DFT results

| Compound | System | Functional | Remark | Stable charge with the Fermi level at the VBM of bixbyite In2O3 [e] |
|---|---|---|---|---|
| near-interface N_O after H addition in a stack of amorphous Al2O3 on (001)-oriented bixbyite In2O3 | 2.5 Å into the bixbyite In2O3 from interface 1 | HISS | one site in one model; shallow levels aren't counted; the passivant doesn't stay bonded at the defect; includes a wider rearrangement of the stack; a more oxidized form may be more stable; its depth differs with its charge | 6 |